methylated amorphous SiO2 with 2.8 × 10¹⁴ Si-CH3/cm² and 1.4 × 10¹⁴ OH/cm² (SiOCH model), reaction [C8H17O3P]H* + Ru(EtCp)2 → [C8H17O3P]Ru(EtCp)* + EtCpH (Ru(EtCp)2 = bis(ethylcyclopentadienyl)ruthenium) at a full inhibitor layer of octylphosphonic acid (bound by OctPO3H2 + OH* → PC8H18O3* + H2O; 0.7 per nm²), in-plane cell area 1.45 nm², pressure of the gas 10 Pa | transition-state theory on r2SCAN+rVV10 (remark: not checked against measurements; an unconfirmed saddle; one patch of a glass that a learned potential made; the product can fall back, so it assumes a further step that takes 1 s; the separated products may be too high; the slab may have a lower form; with estimated vibrations) | common logarithm of the net per-site reaction rate in s⁻¹ at 150 °C, competition from other reactions ignored -17.9 | common logarithm of the net per-site reaction rate in s⁻¹ at 250 °C, competition from other reactions ignored -14.3 | common logarithm of the net per-site reaction rate in s⁻¹ at 350 °C, competition from other reactions ignored -11.4
clean Ru(0001), reaction [C4H9S]* + Ru(EtCp)2 → EtCp* + [C4H9S]Ru(EtCp) (Ru(EtCp)2 = bis(ethylcyclopentadienyl)ruthenium) at a full inhibitor layer of butanethiol (bound by BuSH → C4H9S* + ½ H2; 5.7 per nm²), less one molecule per cell,, in-plane cell area 1.57 nm², pressure of the gas 10 Pa | transition-state theory on rev-vdW-DF2//r2SCAN+rVV10 (remark: not checked against measurements; an inhibitor lifts off the surface, over an unknown barrier; from a constrained structure, not a true saddle; includes a rearrangement of the surface; its electronic state is in doubt; the final products' energy is unknown; the top may be a constrained point on the way into the layer; with estimated vibrations) | common logarithm of the net per-site reaction rate in s⁻¹ at 150 °C, competition from other reactions ignored -29.9 | common logarithm of the net per-site reaction rate in s⁻¹ at 250 °C, competition from other reactions ignored -24.5 | common logarithm of the net per-site reaction rate in s⁻¹ at 350 °C, competition from other reactions ignored -20.8
amorphous HfO2 with 6.7 OH per nm², reaction [C4H10O3P]H* + HfI4 → [C4H10O3P]HfI3* + HI at a full inhibitor layer of butylphosphonic acid (bound by BuPO3H2 + OH* → PC4H10O3* + H2O; 3.3 per nm²), 1.19 nm² cell, gas at 10 Pa | transition-state theory on optB88-vdW//r2SCAN+rVV10 (remark: not checked against measurements; from a constrained structure, not a true saddle; one patch of a glass that a learned potential made; the top may be a constrained point on the way into the layer; with estimated vibrations) | common logarithm of the net per-site reaction rate in s⁻¹ at 150 °C, competition from other reactions ignored 2.3 | common logarithm of the net per-site reaction rate in s⁻¹ at 250 °C, competition from other reactions ignored 1.4 | common logarithm of the net per-site reaction rate in s⁻¹ at 350 °C, competition from other reactions ignored 0.9
non-crystalline Si3N4 with 4.3 surface NH2 and 4.3 surface NH per square nanometer, reaction N-H* + Hf(NEtMe)4 → N-Hf(NEtMe)3* + HNEtMe (Hf(NEtMe)4 = tetrakis(ethylmethylamido)hafnium) at a full inhibitor layer of butanal (bound by butanal → C4H8O*; 0.9 per nm²), in-plane cell area 1.16 nm², pressure of the gas 10 Pa | transition-state theory on r2SCAN+rVV10 (remark: not checked against measurements; crowded by its periodic images; its edge-sharing tetrahedra may be unusually reactive; one patch of a glass that a learned potential made; the slab has a lower form; with estimated vibrations) | common logarithm of the net per-site reaction rate in s⁻¹ at 150 °C, competition from other reactions ignored 2.6 | common logarithm of the net per-site reaction rate in s⁻¹ at 250 °C, competition from other reactions ignored 1.0 | common logarithm of the net per-site reaction rate in s⁻¹ at 350 °C, competition from other reactions ignored 0.0
bare W(110), reaction Hf(NEtMe)4 → Hf(NEtMe)3* + NEtMe* (Hf(NEtMe)4 = tetrakis(ethylmethylamido)hafnium) at a full inhibitor layer of pyridine (bound by pyridine → C5H4N* + ½ H2; 4.7 per nm²), 1.48 nm² cell, gas at 10 Pa | transition-state theory on optB88-vdW//r2SCAN+rVV10 (remark: not checked against measurements; from a constrained structure, not a true saddle; the final products' energy is unknown; the inhibitors move aside, over an unknown barrier; with estimated vibrations) | common logarithm of the net per-site reaction rate in s⁻¹ at 150 °C, competition from other reactions ignored -63.5 | common logarithm of the net per-site reaction rate in s⁻¹ at 250 °C, competition from other reactions ignored -52.7 | common logarithm of the net per-site reaction rate in s⁻¹ at 350 °C, competition from other reactions ignored -45.3
a-Al2O3 with an OH site density of 7.2 sites/nm², reaction OH* + CF3COOH → O2CCF3* + H2O, in-plane cell area 1.11 nm², pressure of the gas 10 Pa | transition-state theory on ωB97M-V//r2SCAN+rVV10 (remark: r2SCAN+rVV10 missed its lab check on sticking probabilities; no saddle was found; one patch of a glass that a learned potential made; the slab has a lower form; with estimated vibrations) | common logarithm of the net per-site reaction rate in s⁻¹ at 150 °C, competition from other reactions ignored 2.4 | common logarithm of the net per-site reaction rate in s⁻¹ at 250 °C, competition from other reactions ignored 2.3 | common logarithm of the net per-site reaction rate in s⁻¹ at 350 °C, competition from other reactions ignored 2.2 | common logarithm of the net per-site reaction rate in s⁻¹ at 450 °C, competition from other reactions ignored 2.1